wurtzite-type AlN with magnesium substituted on 25% and tantalum on 12.5% of the cation sites ((0001) film, +2% epitaxial strain, one Al30Mg12Ta6N48 SQS supercell, single-domain state) was studied in DFT-PBEsol (remark: not checked against measurements), where its e33 equals 3.00 C/m², its e31 equals -0.52 C/m², its e15 equals -0.15 C/m² and its effective e31 of a clamped film equals -2.80 C/m².

Within DLPNO-CCSD(T)/CBS//B3LYP-D4 plus ωB97M-V/SMD solvation, Si-H bond cleavage in Si(SiH3)3-H (Si cluster model) by aqueous HF (reactants plus 3 explicit H2O, etchant conc. 1 M, direct non-adduct route) (remark: this method missed its lab check) is found to have a Gibbs energy of activation at 25 °C taken as the largest increase from the reactants or any preceding minimum of 124.8 kJ/mol and a lg(k/s⁻¹) per bond from Eyring theory at 25 °C and c(etchant) = 1 mol/L of -9.1.

Rh_Hf in baddeleyite-type hafnium dioxide (μ_tot(q = -2) = 1 μB, μ_tot(q = -3) = 0 μB, q = -2 in a metastable atomic configuration) was studied in HISS (remark: such barriers missed their lab check, and real ones can be far lower), where its height of the crossing point above the initial-state minimum in the configuration coordinate diagram, electron capture at q = -2 equals 0.10 eV and its electron capture barrier from Marcus theory (initial charge state -2) equals 0.08 eV.

perovskite CaZrO3 ((111) film at 0% biaxial strain, space group P21/c) was studied in DD-PBE0 on r²SCAN+rVV10 geometries (remark: not checked against measurements), where its calculated bandgap equals 6.00 eV.